We ran DFT (r2SCAN) on Y2IrGe (space group P21/m) and found that its calculated Eg^SOC is 0.00 eV.

When Sc₂Sb (space group P4/nmm, No. 129) is calculated with DFT (r2SCAN), the calculated Eg^SOC is 0.00 eV.